amorphous In-Ga-Zn-O (In:Ga:Zn = 1:3:6), Zn atom (bonded to 4 O; 3.48 Å from the defect) at an O vacancy (charge +2; the missing O was bonded to 1 In, 2 Ga and 1 Zn; nearest metals Zn at 2.3 Å, In at 2.6 Å, Ga at 2.8 Å, Ga at 2.9 Å and Ga at 3.1 Å) by r2SCAN (remark: such values missed their lab check; a learned potential made the glass) -> ⁶⁷Zn C_Q 40.2 MHz, EFG asymmetry parameter η 0.45
amorphous Ga-Zn-O with Ga:Zn = 1:2, Zn atom (bonded to 4 O; 3.40 Å from the defect) at an O vacancy holding two H (charge +2; as one H on metal and a hydroxyl; the missing O was bonded to 1 Ga and 3 Zn; nearest metals Ga at 1.9 Å, Zn at 1.9 Å, Zn at 2.1 Å, Zn at 2.8 Å and Zn at 3.3 Å) by HSE06 on r2SCAN geometries (remark: such values missed their lab check; a learned potential made the glass) -> ⁶⁷Zn C_Q -14.5 MHz
amorphous In-Ga-Zn-O (In:Ga:Zn = 2:1:1), Zn atom (bonded to 3 O; to 4 O without the defect; 1.80 Å from the defect) at an O vacancy (charge 0; the missing O was bonded to 1 In, 1 Ga and 2 Zn; nearest metals In at 1.5 Å, Ga at 1.8 Å, Zn at 1.8 Å, Zn at 2.8 Å and Ga at 3.7 Å) by LAK on r2SCAN geometries (remark: such values missed their lab check; a learned potential made the glass) -> ⁶⁷Zn C_Q -18.3 MHz
amorphous In-Zn oxide (In:Zn = 1:3), Zn atom (bonded to 4 O at 1.93 to 2.10 Å), defect-free, quenched sample 4 by r2SCAN with semicore states (remark: such values missed their lab check; a learned potential made the glass) -> ⁶⁷Zn C_Q -21.9 MHz
amorphous In-Ga-Zn-O (In:Ga:Zn = 5:1:6), Zn atom (bonded to 4 O; 3.55 Å from the defect) at an O vacancy (charge 0; the missing O was bonded to 2 In and 2 Zn; nearest metals In at 1.4 Å, Zn at 2.2 Å, Zn at 2.6 Å, Zn at 2.6 Å and In at 2.7 Å) by LAK on r2SCAN geometries (remark: such values missed their lab check; a learned potential made the glass) -> ⁶⁷Zn C_Q 11.5 MHz
amorphous In-Zn-O with In:Zn = 1:1, Zn atom (bonded to 4 O at 1.92 to 2.14 Å), sample 1, generated by quenching, no defect introduced by LAK on r2SCAN geometries (remark: such values missed their lab check; a learned potential made the glass) -> ⁶⁷Zn C_Q 33.4 MHz
amorphous InGaZnO4 of low density (5.24 g/cm³), Zn atom (bonded to 4 O; 2.50 Å from the defect) at an O vacancy holding two H (charge +2; as one H on metal and a hydroxyl; the missing O was bonded to 2 Ga and 1 Zn; nearest metals Ga at 1.7 Å, Ga at 1.9 Å, In at 4.0 Å, Ga at 4.0 Å and Zn at 4.2 Å) by LAK on r2SCAN geometries (remark: such values missed their lab check; a learned potential made the glass) -> ⁶⁷Zn C_Q 15.6 MHz
amorphous In-Ga-Zn-O (In:Ga:Zn = 4:2:3), Zn atom (neighbours O at 1.91, 1.96, 1.99 and 2.02 Å; nearest metal Zn at 3.07 Å; 2.67 Å from the defect) at interstitial H (charge +1; as a hydroxyl; nearest metals Zn at 2.5 Å, Zn at 2.7 Å, Zn at 2.8 Å, In at 2.9 Å and Ga at 3.6 Å) by r2SCAN (remark: such values missed their lab check; a learned potential made the glass) -> ⁶⁷Zn C_Q 27.3 MHz, EFG asymmetry parameter η 0.29
amorphous In-Ga-Zn-O (In:Ga:Zn = 3:1:1), Zn atom (bonded to 4 O; 3.76 Å from the defect) at an O vacancy (charge +2; the missing O was bonded to 2 In and 1 Zn; nearest metals In at 2.6 Å, In at 2.6 Å, Zn at 2.9 Å, Ga at 3.1 Å and In at 3.5 Å) by HSE06 on r2SCAN geometries (remark: such values missed their lab check; a learned potential made the glass; includes a lasting rearrangement of the glass; the sign means little, as η is near 1) -> ⁶⁷Zn C_Q -21.5 MHz
amorphous Ga-Zn-O with Ga:Zn = 2:1, Zn atom (bonded to 4 O at 2.01 to 2.04 Å), sample 2, generated by quenching, no defect introduced by HSE06 on r2SCAN geometries (remark: such values missed their lab check; a learned potential made the glass) -> ⁶⁷Zn C_Q 26.3 MHz
amorphous In-Ga-Zn oxide (In:Ga:Zn = 2:2:1), Zn atom (bonded to 4 O; to 5 O without the defect; 3.96 Å from the defect) at interstitial H (charge -1; as a hydroxyl; nearest metals Ga at 2.3 Å, In at 2.6 Å, In at 2.7 Å, Ga at 2.7 Å and In at 2.9 Å) by r2SCAN (remark: such values missed their lab check; a learned potential made the glass; the structure isn't a minimum in HSE06; metals trap two of the electrons, and in HSE06 such forms are almost never as stable as charge +1) -> ⁶⁷Zn C_Q 23.0 MHz, EFG asymmetry parameter η 0.43
amorphous In-Zn-O with In:Zn = 1:2, Zn atom (bonded to 4 O; 3.32 Å from the defect) at an O vacancy holding one H (charge -1; as H on metal; the missing O was bonded to 1 In and 2 Zn; nearest metals Zn at 1.8 Å, Zn at 2.0 Å, In at 2.2 Å, In at 3.2 Å and Zn at 3.3 Å) by LAK on r2SCAN geometries (remark: such values missed their lab check; a learned potential made the glass; it may ionize in a larger cell; metals trap two of the electrons, and in HSE06 such forms are almost never as stable as charge +1) -> ⁶⁷Zn C_Q 26.2 MHz